First-principles data

amorphous InGaZnO<sub>4</sub>, In atom (bonded to 5 O and 1 H; to 5 O without the defect; 2.08 Å from the defect) at interstitial H (charge -1; as H on metal; nearest metals In at 2.1 Å, In at 2.1 Å, Zn at 2.7 Å, Ga at 2.7 Å and In at 2.7 Å) | r²SCAN (remark: not checked against measurements; a learned potential made the glass; usually not the lowest form at this charge; without the cell's charged background, about 0.2 eV higher per unit of positive charge; with the core hole its sign may differ) | initial-state In 1s binding energy relative to the average for indium in the defect-free film: -0.05 eV | defect-induced initial-state shift in the In 1s binding energy of the same atom: -0.30 eV
(101) face of α-cristobalite (SiO<sub>2</sub>) bearing 4.9 NH<sub>2</sub> groups per square nanometer, RuO4 adsorbed, 1.63 nm² supercell | ωB97M-V//r²SCAN+rVV10 (remark: not checked against measurements; the slab has a lower form; the surface is metastable, as it has a lower form) | molecular adsorption energy, E(surface + molecule) − E(surface) − E(molecule): -0.39 eV
amorphous In-Zn mixed oxide with a molar In-to-Zn ratio of 1:5, In atom (bonded to 5 O; 2.97 Å from the defect) at interstitial H (charge -1; as H on metal; nearest metals Zn at 1.7 Å, Zn at 1.7 Å, In at 2.7 Å, In at 3.0 Å and Zn at 3.0 Å) | r²SCAN (remark: such values missed their lab check, which had only other elements; a learned potential made the glass; usually not the lowest form at this charge) | nuclear quadrupole interaction constant C_Q(¹¹⁵In): 248 MHz | quadrupole asymmetry parameter η: 0.60
Ag_5/TiN(100) (clean surface), lowest-lying isomer found, unreacted with the support | RPBE (remark: the same calculation in r2SCAN+rVV10 missed its lab check; a larger cell may hold a lower, longer shape) | average adatom–adatom binding energy per atom of the cluster, isolated-adatom reference (positive = attractive): 0.36 eV | E<sub>form</sub> per atom (vs. bulk metal): 0.70 eV | per-atom atomization energy of the supported cluster, to free atoms and the bare surface: 1.32 eV | fragmentation energy, N → 3 + 2 atoms, both fragments adsorbed: 0.68 eV
reaction Mo(CH2CHCH2)Cp(CO)2* → Mo(cyclo[CCHCHCHCH])(CH2CHCH2)(CO)2* + H* on Mo(110) precovered with 1.1 (Cp) per nm², surface cell area 1.75 nm² | rev-vdW-DF2 (remark: this method missed its lab check on clean surfaces' barriers; it may split as it lands) | activation energy from the adsorbed reactant: 0.83 eV
SiMe3(OMe) adsorbed on bare CoSi2(111), ending in a Si-Co-Si trilayer, undissociated, 0.91 molecules/nm² | rev-vdW-DF2 (remark: not checked against measurements) | ΔE<sub>ads</sub> (negative means binding): -0.60 eV
fluorinated β-Ga<sub>2</sub>O<sub>3</sub>(010) with 11.6 F/nm², ligand transfer F* + AlCl(CH3)2 → CH3* + AlFCl(CH3), which hands CH3 to a top Ga atom (originally bonded to 3 F and 2 O), 1.37 nm² surface cell | HSE06-D3(BJ)//r²SCAN+rVV10 (remark: not checked against measurements; the surface is metastable, as it has a lower form) | E<sub>ads</sub> before reaction (negative = bound): -2.04 eV | net reaction energy including product desorption, relative to the separated reactants: -1.19 eV | ΔE<sub>rxn</sub> (separated reactants → adsorbed products, before desorption): -2.75 eV | reaction energy of the product desorption step: 1.57 eV
zinc-blende Ge<sub>0.5</sub>Si<sub>0.5</sub>, Mg<sub>Ge</sub> | HSE | most positive thermodynamically stable charge state: 0.00 e | lowest stable defect charge state: -2 e